Simulation summary

- Ga3BP4 (P-43m): r2SCAN+D3(BJ) harmonic mean of the directional hole effective masses 0.306 m₀, enthalpy of mixing ΔH$_{mix}$ from the F-43m end members BP and GaP 145.7 meV atom⁻¹
- magnesium zinc oxide (MgZnO$_2$) (P3m1), +4.5% uniaxial strain along [0001]: DFT-PBEsol (remark: doubtful) harmonic mean of the directional hole effective masses 0.750 m₀
- YLuP$_2$O$_8$ (I-4m2): DFT-PBE (remark: doubtful) harmonic mean of the directional hole effective masses 2.988 m₀
- Cs$_2$SnBr$_4$Cl$_2$ (I4/mmm): DFT-PBEsol (remark: doubtful) harmonic mean of the directional hole effective masses 1.041 m₀
- potassium lanthanum telluride (KLaTe$_2$) (R-3m): LAK harmonic mean of the directional hole effective masses 0.544 m₀
- tetragonal PbTiO3 (P4mm), at 10 GPa: DFT-PBEsol harmonic mean of the directional hole effective masses 0.410 m₀
- sodium indium selenide (NaInSe$_2$) (R-3m): DFT-PBEsol harmonic mean of the directional hole effective masses 0.581 m₀, isotropic shear modulus μ (Hill approximation) 25.14 GPa, Hill Young's modulus E$_H$ 62.88 GPa, c$_{11}$ 88.32 GPa, c$_{12}$ 29.76 GPa
- GaAl2N3 (I4/mmm), -1.5% biaxial strain in the (100) plane: DFT-r2SCAN (remark: doubtful) harmonic mean of the directional hole effective masses 0.718 m₀
- antifluorite Li$_2$Se (Fm-3m), at 8 GPa: vdW-DF-cx harmonic mean of the directional hole effective masses 0.539 m₀
- CuAu-ordered InGaP2 (P-4m2): PBE+D3(BJ) harmonic mean of the directional hole effective masses 0.171 m₀
- sphalerite (ZnS), +1.5% biaxial strain in the (001) plane: DFT-PBE harmonic mean of the directional hole effective masses 0.368 m₀, strain energy per atom 2.447 meV atom⁻¹, average in-plane stress (tensile positive) 1.272 GPa [experiment: unstrained ZnS (zincblende, F-43m): hole mass 0.59 m_e (300 K)]
- Al$_3$PAs$_2$ (P3m1): TPSS harmonic mean of the directional hole effective masses 0.289 m₀